First-principles data

1. NaN3 (space group R-3m), started as R-3m: vdW-DF-C09 hole eff. mass (directional harmonic avg.) 2.048 m0, C11 35.00 GPa, C12 14.59 GPa, C13 22.49 GPa, C33 105.0 GPa
2. potassium lanthanum sulfide (KLaS2) (space group R-3m), 4.5 GPa: rVV10 hole eff. mass (directional harmonic avg.) 0.718 m0
3. lanthanum yttrium oxide (LaYO3) (space group P3m1), 3 GPa: GGA-PBEsol (remark: doubtful) hole eff. mass (directional harmonic avg.) 1.114 m0
4. LiZnP (space group F-43m), at 4 GPa: PBEsol+D3(BJ) hole eff. mass (directional harmonic avg.) 0.226 m0
5. rutile O2Sn, biaxially strained by -0.75% in the (001) plane: AM05 hole eff. mass (directional harmonic avg.) 1.447 m0, E_strained − E_unstrained 1.169 meV per atom, mean biaxial stress (tension positive) -1.996 GPa
6. cubic BaF2, [110] axis strained uniaxially by +3%: MS2 (remark: doubtful) hole eff. mass (directional harmonic avg.) 4.177 m0
7. antiperovskite Ca3NBi (space group Pm-3m): r2SCAN+rVV10 hole eff. mass (directional harmonic avg.) 0.162 m0
8. rock-salt SrS (space group Fm-3m): GGA-PBEsol hole eff. mass (directional harmonic avg.) 0.502 m0, Voigt–Reuss–Hill shear modulus 34.65 GPa, polycrystalline Young's modulus (Hill) 85.45 GPa, C11 122.9 GPa, C12 18.55 GPa
9. K3Sb (space group P63/mmc): PBE+D3 (remark: doubtful) hole eff. mass (directional harmonic avg.) 1.441 m0
10. GaHO2 (space group Pnnm), lattice fixed to that of HAlO2: GGA-PBE (remark: doubtful) hole eff. mass (directional harmonic avg.) 1.659 m0
11. aluminum arsenide (AlAs): GGA-PBEsol hole eff. mass (directional harmonic avg.) 0.228 m0, Voigt–Reuss–Hill shear modulus 39.58 GPa, polycrystalline Young's modulus (Hill) 100.4 GPa, C11 108.1 GPa, C12 54.40 GPa; vs experimental value: shear modulus = 44 GPa, Young's modulus = 116 GPa, C11 = 119.9 GPa (zincblende), C12 = 57.5 GPa (zincblende)
12. antifluorite Li2Se (space group Fm-3m), [001] axis strained uniaxially by +1.6%: GGA-PBE hole eff. mass (directional harmonic avg.) 0.589 m0, E_strained − E_unstrained 0.836 meV per atom, axial stress under uniaxial loading (tensile positive) 0.945 GPa
13. c-BN, biaxially strained by +2% in the (001) plane: DFT-LDA hole eff. mass (directional harmonic avg.) 0.518 m0
14. HfSiC2 (space group P3m1): GGA-PBE hole eff. mass (directional harmonic avg.) 0.975 m0
15. cubic BiK3: PBE+D3 (remark: doubtful: the gap is so narrow that the bands may be inverted) hole eff. mass (directional harmonic avg.) 0.157 m0
16. ScF3 (space group Pm-3m): GGA-PBEsol (remark: doubtful) hole eff. mass (directional harmonic avg.) 3.658 m0
17. wurtzite Si0.5Ge0.5 (space group P6_3mc), biaxially strained by -0.8% in the (0001) plane: LDA+SOC (remark: doubtful: the gap is so narrow that the bands may be inverted) hole eff. mass (directional harmonic avg.) 0.167 m0
18. ferroelectric NNaO2: DFT-LDA (remark: doubtful) hole eff. mass (directional harmonic avg.) 8.297 m0
19. 2H delafossite CuInO2: GGA-PBEsol (remark: doubtful) hole eff. mass (directional harmonic avg.) 2.672 m0
20. scandium chloride (ScCl3) (space group Pm-3m): GGA-PBEsol (remark: doubtful) hole eff. mass (directional harmonic avg.) 1.607 m0
21. calcium cadmium arsenide (CaCd2As2) (space group P-3m1), lattice fixed to that of CaZn2As2: r²SCAN hole eff. mass (directional harmonic avg.) 0.172 m0
22. defect chalcopyrite CdIn2Se4: r²SCAN hole eff. mass (directional harmonic avg.) 0.298 m0
23. rock-salt CsF (space group Fm-3m), at 2 GPa: GGA-PBEsol hole eff. mass (directional harmonic avg.) 1.613 m0
24. C2SiTi (space group P-4m2): GGA-PBE hole eff. mass (directional harmonic avg.) 0.777 m0, Voigt–Reuss–Hill shear modulus 78.71 GPa, polycrystalline Young's modulus (Hill) 207.0 GPa, C11 361.2 GPa, C12 54.78 GPa